K₃NbSe₄ (R3c) by PET-OMat-S (machine-learned potential) => ΔHf -1.1 eV atom⁻¹
PdTeSe (C2/m) by RPBE (remark: doubtful: it includes the strain energy of another functional's geometry) => ΔHf -0.2 eV atom⁻¹